Simulation summary

At the HSE level, a Si atom (bonded to 2 O at 1.56 to 1.59 Å and 1 C at 1.79 Å; 2.1 Å from the defect's centre; 1.0 Å into the amorphous SiO2 from the interface at the C face (000-1) of 4H-SiC) at an O vacancy (charge +2; 2.5 Å into the amorphous SiO2 from the interface at the C face (000-1) of 4H-SiC) in a stack of 4H-SiC slab with SiO2-covered polar surfaces (remark: one small model of the interface; atoms move off their sites) shows an intrinsic-atomic-orbital (IAO) charge of Si (ground state) of 1.63 e.

At the HSE level, a Si atom (bonded to 1 H at 1.51 Å, 1 O at 1.68 Å and 2 Si at 2.32 to 2.35 Å; bonded to the added H; 0.3 Å into the Si from the interface) at interstitial H (charge -1; 1.1 Å into the amorphous SiO2 from the interface) in a stack of SiO2 film on the Si(110) substrate (remark: one small model of the interface) shows an intrinsic-atomic-orbital (IAO) charge of Si (ground state) of 0.52 e.

According to HSE, a Si atom (bonded to 3 Si at 2.35 to 2.49 Å; 2.0 Å from the defect's centre; 7.7 Å into the Si0.5Ge0.5 from the other interface) at a Ge vacancy (charge -1; spin moment 1 μB; 7.8 Å into the Si0.5Ge0.5 from the interface) in a stack of Si0.5Ge0.5 biaxially strained to match the underlying Si(001) substrate (remark: one small model of the interface) has an intrinsic-atomic-orbital (IAO) charge of Si (ground state) of 0.01 e.

According to HSE, a Si atom (bonded to 1 H at 1.47 Å, 2 Si at 2.31 to 2.33 Å and 1 Ge at 2.39 Å; bonded to the added H; 1.5 Å into the Si0.75Ge0.25 from the Si0.75Ge0.25/SiO2 interface at the channel's upper face) at a Si vacancy with added 4 H (charge 0; 3.0 Å into the Si0.75Ge0.25 from the Si0.75Ge0.25/SiO2 interface at the channel's upper face) in a stack of HfO2/SiO2 on Si0.75Ge0.25(001) strained to Si (remark: one small model of the interface; the alloy is an ordered stand-in) has an intrinsic-atomic-orbital (IAO) charge of Si (ground state) of 0.05 e.

At the HSE level, a Si atom (bonded to 3 N at 1.73 to 1.75 Å; 2.9 Å from the defect's centre; 1.8 Å into the amorphous Si2N2O from the interface) at an N vacancy (charge 0; spin moment 1 μB; 2.7 Å into the amorphous Si2N2O from the interface) in a stack of Si2N2O film on the Si(001) substrate (remark: one small model of the interface; atoms move off their sites) shows an intrinsic-atomic-orbital (IAO) charge of Si (ground state) of 1.08 e.

According to HSE, a Si atom (bonded to 3 Si at 2.34 to 2.40 Å; 2.1 Å from the defect's centre; 1.2 Å into the Si from the interface) at an O vacancy with added H (charge 0; spin moment 1 μB; 0.3 Å into the amorphous Si4O5N2 from the interface) in a stack of Si4O5N2 on Si(001) (remark: one small model of the interface) has an intrinsic-atomic-orbital (IAO) charge of Si (ground state) of -0.06 e.

According to HSE, a Si atom (bonded to 1 H at 1.65 Å, 2 Si at 2.33 Å and 2 Ge at 2.37 to 2.57 Å; bonded to the added H; 1.0 Å into the Si from the interface) at interstitial H (charge -1; 1.9 Å into the Si from the interface) in a stack of pseudomorphic Ge on Si(001) (remark: one small model of the interface) has an intrinsic-atomic-orbital (IAO) charge of Si (ground state) of 0.11 e.